* wurtzite GaN with Zn on 16.7% of the cation sites and Zr on 16.7% of the cation sites, (0001) film at 0% biaxial strain, one quasi-random Ga32Zn8Zr8N48 cell, lowest unconstrained path found for polarization reversal in 48 formula units: r2SCAN+rVV10 (remark: not checked against measurements) transition-state energy for polarization switching, relative to the initial polar state 88.1 meV per formula unit
* amorphous In-Zn oxide (In:Zn = 1:1), Zn atom (bonded to 4 O; 3.97 Å from the defect) at an O vacancy (charge +2; the missing O was bonded to 1 In and 2 Zn; nearest metals Zn at 2.0 Å, In at 2.1 Å, Zn at 2.4 Å, Zn at 3.4 Å and Zn at 3.4 Å): LAK on r2SCAN geometries (remark: such values missed their lab check; a learned potential made the glass; includes a lasting rearrangement of the glass) ⁶⁷Zn quadrupole coupling constant (C_Q) 18.4 MHz
* Al3Ti (space group I4/mmm), antisite disorder, D022 structure, long-range order parameter 0.50, where 1 is ordered and 0 random, begun with parallel moments: GGA-PBEsol (remark: a cell changed shape, which a film might not allow; relaxed without spin) Fermi-level DOS per atom 0.57 states/(eV atom), excess energy per atom over the defect-free crystal 0.164 eV atom⁻¹
* Pd2Si (space group P-62m), Mn_Si, the lowest of the inequivalent sites: r²SCAN net Bader charge of manganese 0.90 e, Mn site moment, m(Mn) 4.27 μB, relaxation volume 5.2 Å³, closest Mn-Pd contact 2.54 Å, closest Mn-Si contact 3.26 Å
* protolytic elimination of HBr from SiBr3OH + H2O to form SiBr2(OH)2 in the gas phase: ωB97X-D3(BJ) S(TS) − S(separated reactants) at 298 K and 1 bar on the singlet spin surface -166.0 J/(mol K), ZPE contribution to ΔH‡ relative to the separated reactants on the singlet surface 8.5 kJ/mol
* HfO2(001) (monoclinic, hydroxylated, bridging OH at 7.6 nm⁻²), C atom (bonded to 3 H and N; one of 2 alike) of intact adsorbed HNMe2, coverage 0.95 per nm²: HSE06 ΔSCF on r2SCAN+rVV10 geometries (remark: its lab check passed, but had no case like this) C 1s BE (vs. E_vac of the adsorbate-free surface, one-point calibration to experiment) 290.65 eV
* gaseous CoClBr2, name: dibromochlorocobalt: G0W0@ωB97X-D3(BJ)//ωB97X-D3(BJ) (remark: not checked against measurements) E_B of occupied level 13 (numbered from the HOMO, degenerate levels grouped) 12.7 eV, E_B of occupied level 14 (numbered from the HOMO, degenerate levels grouped) 12.8 eV, E_B of occupied level 15 (numbered from the HOMO, degenerate levels grouped) 12.8 eV, E_B of occupied level 16 (numbered from the HOMO, degenerate levels grouped) 13.0 eV, E_B of occupied level 17 (numbered from the HOMO, degenerate levels grouped) 13.7 eV, E_B of occupied level 18 (numbered from the HOMO, degenerate levels grouped) 13.9 eV
* amorphous Ga-Zn mixed oxide with a molar Ga-to-Zn ratio of 2:1, Ga atom (bonded to 4 O and 1 H; to 5 O without the defect; 1.77 Å from the defect) at an O vacancy holding two H (charge 0; as two H on metals; the missing O was bonded to 2 Ga and 2 Zn; nearest metals Zn at 1.7 Å, Ga at 2.0 Å, Ga at 2.2 Å, Zn at 2.4 Å and Zn at 3.5 Å): r²SCAN (remark: such values missed their lab check; a learned potential made the glass) gallium-71 quadrupolar coupling C_Q 22.5 MHz, η_Q 0.64
* a single Bi adatom at an A step (with a square microfacet) of Pd(111): transition-state theory on r2SCAN+rVV10 with PBEsol's prefactor (remark: this method missed its lab check on barriers; the slab's magnetism may be an artefact) per-path rate constant for hopping along the foot of the step at 25 °C 470000 s⁻¹, per-path rate constant for hopping along the foot of the step at 100 °C 1e+07 s⁻¹, per-path rate constant for hopping along the foot of the step at 250 °C 3.3e+08 s⁻¹, per-path rate constant for hopping along the foot of the step at 400 °C 2.3e+09 s⁻¹
* Si2W (space group I4/mmm), unsupported 1.14-nm-thick nanosheet with (110) faces, made, 5 atomic layers, with 5.6 N atoms/nm² adsorbed in an ordered layer on the top face, 300 K, current along [1-1-1]: RPBE on rescaled r2SCAN geometries (remark: not checked against measurements) Sharvin conductance per width G_Sh/W at a Fermi-level offset of -0.2 eV 7.43 G₀/nm, Sharvin conductance per width G_Sh/W at a Fermi-level offset of -0.1 eV 6.56 G₀/nm, Sharvin conductance per width G_Sh/W at a Fermi-level offset of +0.1 eV 6.03 G₀/nm, Sharvin conductance per width G_Sh/W at a Fermi-level offset of +0.2 eV 5.17 G₀/nm
* o-ZrO2 (Pca2₁, polar), (011) film at +2% biaxial strain, uniform polarization reversal with oxygen crossing the cation planes, through Pbcm: r2SCAN+rVV10 volume per cation site at the transition state 33.70 Å³, computed VBM–CBM gap (at the transition state) 4.5 eV
* α-cristobalite SiO2(101) with 4.9 single silanols per nm², band of the torsion of OH bonded to Si (mixed with the skeletal bend at C bonded to three C and Ru; one mode per cell) at the reacting site after the step O-H* + Ru(EtCp)(dmpd) → O-Ru(dmpd)* + EtCpH (dmpd = 2,4-dimethylpentadienyl), 1.6 nm² cell: r2SCAN+rVV10 (remark: such values missed their lab check in r2SCAN+rVV10; the product may have lower forms; less sure, as it couples to atoms that were held) harmonic frequency 577 cm⁻¹
* transition-state structure for O diffusing into Ti5Si3(0001) (Si/Ti termination), the most weakly bound atom of an adsorbed layer of 10.4 O atoms/nm² (5 per cell), with the others left on the surface, between its most stable site up to 2.15 Å deep and that 2.15 to 4.3 Å deep: rev-vdW-DF2 ν_⊥(O) (lower of two modes perpendicular to the path, fixed host) 414 cm⁻¹, frequency ν of the stiffer of the two O vibrations perpendicular to the diffusion path, host held fixed 650 cm⁻¹
* the gas-phase dissociation Ge(NMe2)4⁺ → Ge(NMe2)3 + NMe2⁺ (rearranged): ωB97M-V//ωB97X-D3(BJ) (remark: not checked against measurements) fragmentation energy at 0 K 1.67 eV
* amorphous phase of In-Ga-Zn-O with 3:1:1 cation stoichiometry, O atom (bonded to 3 In and 1 Zn; 3.35 Å from the defect) at an O vacancy (charge 0; the missing O was bonded to 4 In; nearest metals In at 1.8 Å, In at 1.9 Å, In at 2.3 Å, In at 2.8 Å and Zn at 3.8 Å): r²SCAN (remark: such values missed their lab check; a learned potential made the glass; the structure isn't a minimum in HSE06; includes a lasting rearrangement of the glass) ¹⁷O quadrupole coupling constant (C_Q) -2.00 MHz, η_Q 0.62
* MgSe2Zn (space group P-4m2), Cu_Zn, an ordered alloy: G0W0 from r2SCAN + r2SCAN+rVV10 relaxation energies (remark: less sure for a partly filled d or f shell; the host's gap may be too narrow; not converged with the cell's size; not checked against measurements) charge-state transition level (0/−) referenced to the VBM 1.56 eV